We ran r2SCAN with HSE06 band edges on a vacant O site (VO) in valentinite (Sb$_{2}$O$_{3}$) (site 4c at 0.25 0.25 0.52, in the growth that favours it most) (remark: further charges may be stable) and found that its E$_{f}$(q = +2, E$_{F}$ = E$_{VBM}$) is -2.83 eV and its E$_{f}$(q = 0, E$_{F}$ = E$_{VBM}$) is 1.24 eV.
When Se vacancy in wurtzite CdSe [P63mc] (in the growth that favours it most) is calculated with r2SCAN+rVV10 with HSE06 band edges (remark: further charges may be stable), the E$_{f}$(q = +2, E$_{F}$ = E$_{VBM}$) is -0.34 eV, the E$_{f}$(q = +1, E$_{F}$ = E$_{VBM}$) is 1.06 eV and the E$_{f}$(q = 0, E$_{F}$ = E$_{VBM}$) is 1.38 eV.
When a vacant S site (VS) in orthorhombic InMgYS$_{4}$ [Imma] (site 8h at 0 0.02 0.25, in the growth that favours it most) is calculated with r2SCAN with HSE06 band edges (remark: further charges may be stable), the E$_{f}$(q = +2, E$_{F}$ = E$_{VBM}$) is -1.48 eV and the E$_{f}$(q = 0, E$_{F}$ = E$_{VBM}$) is 1.46 eV.
When S on the O site (SO) in alpha-PbO (in the growth that favours it most) is calculated with r2SCAN+rVV10 with HSE06 band edges (remark: further charges may be stable), the E$_{f}$(q = +2, E$_{F}$ = E$_{VBM}$) is 1.09 eV and the E$_{f}$(q = 0, E$_{F}$ = E$_{VBM}$) is 1.51 eV.
When Pt on Ta's site in Ta2Pt3Se8 [Pbam] (in the growth that favours it most) is calculated with r2SCAN with HSE06 band edges, the E$_{f}$(q = +3, E$_{F}$ = E$_{VBM}$) is 2.03 eV, the E$_{f}$(q = +2, E$_{F}$ = E$_{VBM}$) is 1.62 eV, the E$_{f}$(q = +1, E$_{F}$ = E$_{VBM}$) is 1.84 eV, the E$_{f}$(q = 0, E$_{F}$ = E$_{VBM}$) is 2.35 eV, the E$_{f}$(q = -1, E$_{F}$ = E$_{VBM}$) is 3.21 eV and the E$_{f}$(q = -2, E$_{F}$ = E$_{VBM}$) is 4.50 eV.
When S on F's site in VOF3 [P21/c] (site 4e at 0.15 0.64 0.05, in equilibrium with the phases into which the crystal would decompose) is calculated with r2SCAN+rVV10 with HSE06 band edges, the E$_{f}$(q = +3, E$_{F}$ = E$_{VBM}$) is -5.15 eV, the E$_{f}$(q = +2, E$_{F}$ = E$_{VBM}$) is -3.00 eV, the E$_{f}$(q = 0, E$_{F}$ = E$_{VBM}$) is 4.16 eV and the E$_{f}$(q = -1, E$_{F}$ = E$_{VBM}$) is 9.11 eV.
When a H interstitial ($\mathrm{H_{i}}$) in cinnabar (HgS) [P3$_{2}$21] (in the growth that favours it most) is calculated with r2SCAN+rVV10 with HSE06 band edges, the E$_{f}$(q = +1, E$_{F}$ = E$_{VBM}$) is -0.03 eV and the E$_{f}$(q = -1, E$_{F}$ = E$_{VBM}$) is 3.82 eV.
When substitutional Sb (SbC) in cubic diamond (C) (in the growth that favours it most) is calculated with r2SCAN with HSE06 band edges (remark: further charges may be stable), the E$_{f}$(q = +1, E$_{F}$ = E$_{VBM}$) is 12.39 eV and the E$_{f}$(q = 0, E$_{F}$ = E$_{VBM}$) is 17.45 eV.
We ran r2SCAN with HSE06 band edges on Sr on Ag's site in AgNO3 [R3c] (in equilibrium with the phases into which the crystal would decompose) and found that its E$_{f}$(q = +1, E$_{F}$ = E$_{VBM}$) is -0.38 eV and its E$_{f}$(q = -1, E$_{F}$ = E$_{VBM}$) is 5.58 eV.
When Hf on the Sc site (HfSc) in orthorhombic Sc$_{2}$Te$_{3}$ [Fddd] (site 16g at 0.12 0.12 0.04, in the growth that favours it most) is calculated with r2SCAN+rVV10 with HSE06 band edges, the E$_{f}$(q = +1, E$_{F}$ = E$_{VBM}$) is -0.37 eV and the E$_{f}$(q = 0, E$_{F}$ = E$_{VBM}$) is 0.21 eV.
When O vacancy in Al4SnO7 [Pmn21] (site 4b at 0.15 0.2 0.66, in the growth that favours it most) is calculated with r2SCAN with HSE06 band edges (remark: further charges may be stable), the E$_{f}$(q = +2, E$_{F}$ = E$_{VBM}$) is -2.25 eV and the E$_{f}$(q = 0, E$_{F}$ = E$_{VBM}$) is 3.05 eV.
When thulium on the copper site in Cu2HfTe2S [C2/m] (Wyckoff 4i, x = 0.05, y = 0, z = 0.14, growth conditions giving the defect its lowest formation energy) is calculated with r2SCAN with HSE06 band edges, the E$_{f}$(q = +2, E$_{F}$ = E$_{VBM}$) is 1.80 eV, the E$_{f}$(q = +1, E$_{F}$ = E$_{VBM}$) is 2.09 eV and the E$_{f}$(q = 0, E$_{F}$ = E$_{VBM}$) is 2.47 eV.
When the O self-interstitial ($\mathrm{O_{i}}$) in tausonite (TiSrO$_{3}$) (in the growth that favours it most) is calculated with r2SCAN with HSE06 band edges (remark: further charges may be stable; The perfect crystal gains by a distortion that a defect or a carrier set off in another calculation, so it is probably unstable at 0 K, and these numbers are for the undistorted form), the E$_{f}$(q = 0, E$_{F}$ = E$_{VBM}$) is 2.72 eV, the E$_{f}$(q = -1, E$_{F}$ = E$_{VBM}$) is 5.15 eV and the E$_{f}$(q = -2, E$_{F}$ = E$_{VBM}$) is 6.97 eV.
When a vacant Ba site (VBa) in rhombohedral Nb$_{4}$SnBa$_{6}$O$_{18}$ [R$\bar{3}$m] (site 6c at 0 0 0.36, in the growth that favours it most) is calculated with r2SCAN with HSE06 band edges (remark: further charges may be stable), the E$_{f}$(q = +2, E$_{F}$ = E$_{VBM}$) is 2.73 eV, the E$_{f}$(q = 0, E$_{F}$ = E$_{VBM}$) is 4.49 eV and the E$_{f}$(q = -2, E$_{F}$ = E$_{VBM}$) is 5.65 eV.
When Si on the P site (SiP) in monoclinic YP$_{5}$ [P2$_{1}$/m] (site 4f at 0.38 0.59 0.05, in the growth that favours it most) is calculated with r2SCAN with HSE06 band edges, the E$_{f}$(q = +1, E$_{F}$ = E$_{VBM}$) is 1.57 eV, the E$_{f}$(q = 0, E$_{F}$ = E$_{VBM}$) is 1.54 eV and the E$_{f}$(q = -1, E$_{F}$ = E$_{VBM}$) is 1.82 eV.
When Al on the Sn site (AlSn) in wurtzite-stannite SnCdCu$_{2}$S$_{4}$ (in the growth that favours it most) is calculated with r2SCAN with HSE06 band edges, the E$_{f}$(q = 0, E$_{F}$ = E$_{VBM}$) is 0.87 eV and the E$_{f}$(q = -1, E$_{F}$ = E$_{VBM}$) is 0.95 eV.
When the Sr self-interstitial ($\mathrm{Sr_{i}}$) in monoclinic Sr$_{5}$Ge$_{2}$N$_{6}$ [C2/c] (in equilibrium with the phases into which the crystal would decompose) is calculated with r2SCAN with HSE06 band edges (remark: further charges may be stable), the E$_{f}$(q = +2, E$_{F}$ = E$_{VBM}$) is -0.87 eV, the E$_{f}$(q = +1, E$_{F}$ = E$_{VBM}$) is 1.60 eV and the E$_{f}$(q = 0, E$_{F}$ = E$_{VBM}$) is 4.10 eV.
When Sn on the In site (SnIn) in orthorhombic In$_{2}$SrSe$_{4}$ [Fddd] (site 32h at 0.12 0.25 0.49, in the growth that favours it most) is calculated with r2SCAN+rVV10 with HSE06 band edges, the E$_{f}$(q = +1, E$_{F}$ = E$_{VBM}$) is -1.11 eV and the E$_{f}$(q = -1, E$_{F}$ = E$_{VBM}$) is 2.71 eV.
When the O self-interstitial ($\mathrm{O_{i}}$) in monoclinic W$_{2}$LaRbO$_{8}$ [C2/m] (in the growth that favours it most) is calculated with r2SCAN with HSE06 band edges, the E$_{f}$(q = +2, E$_{F}$ = E$_{VBM}$) is 0.60 eV, the E$_{f}$(q = +1, E$_{F}$ = E$_{VBM}$) is 1.03 eV, the E$_{f}$(q = 0, E$_{F}$ = E$_{VBM}$) is 2.32 eV, the E$_{f}$(q = -1, E$_{F}$ = E$_{VBM}$) is 5.38 eV and the E$_{f}$(q = -2, E$_{F}$ = E$_{VBM}$) is 8.22 eV.
When Mg vacancy in MgSiAsP [Cc] (in the growth that favours it most) is calculated with r2SCAN with HSE06 band edges (remark: further charges may be stable), the E$_{f}$(q = +2, E$_{F}$ = E$_{VBM}$) is 2.24 eV, the E$_{f}$(q = 0, E$_{F}$ = E$_{VBM}$) is 2.84 eV, the E$_{f}$(q = -1, E$_{F}$ = E$_{VBM}$) is 3.09 eV and the E$_{f}$(q = -2, E$_{F}$ = E$_{VBM}$) is 4.08 eV.
When O on As's site in MgGa2SnAs4 [I-42m] (in the growth that favours it most) is calculated with r2SCAN+rVV10 with HSE06 band edges, the E$_{f}$(q = +1, E$_{F}$ = E$_{VBM}$) is 2.52 eV, the E$_{f}$(q = 0, E$_{F}$ = E$_{VBM}$) is 3.34 eV, the E$_{f}$(q = -1, E$_{F}$ = E$_{VBM}$) is 3.78 eV and the E$_{f}$(q = -2, E$_{F}$ = E$_{VBM}$) is 5.73 eV.
We ran r2SCAN+rVV10 with HSE06 band edges on In on the Cd site (InCd) in wurtzite CdS (in the growth that favours it most) (remark: further charges may be stable) and found that its E$_{f}$(q = +1, E$_{F}$ = E$_{VBM}$) is -1.66 eV and its E$_{f}$(q = 0, E$_{F}$ = E$_{VBM}$) is 0.54 eV.
We ran r2SCAN+rVV10 with HSE06 band edges on a vacant Bi site (VBi) in monoclinic ScBiS$_{3}$ [P2$_{1}$/m] (in the growth that favours it most) (remark: further charges may be stable) and found that its E$_{f}$(q = +3, E$_{F}$ = E$_{VBM}$) is 0.53 eV, its E$_{f}$(q = +1, E$_{F}$ = E$_{VBM}$) is 0.64 eV, its E$_{f}$(q = 0, E$_{F}$ = E$_{VBM}$) is 1.73 eV, its E$_{f}$(q = -1, E$_{F}$ = E$_{VBM}$) is 1.96 eV and its E$_{f}$(q = -3, E$_{F}$ = E$_{VBM}$) is 3.79 eV.
We ran r2SCAN with HSE06 band edges on Ga vacancy in chalcopyrite InGaP2 [I-42d] (in the growth that favours it most) and found that its E$_{f}$(q = +3, E$_{F}$ = E$_{VBM}$) is 1.23 eV, its E$_{f}$(q = +2, E$_{F}$ = E$_{VBM}$) is 1.86 eV, its E$_{f}$(q = +1, E$_{F}$ = E$_{VBM}$) is 1.65 eV, its E$_{f}$(q = 0, E$_{F}$ = E$_{VBM}$) is 2.96 eV, its E$_{f}$(q = -2, E$_{F}$ = E$_{VBM}$) is 5.00 eV and its E$_{f}$(q = -3, E$_{F}$ = E$_{VBM}$) is 6.27 eV.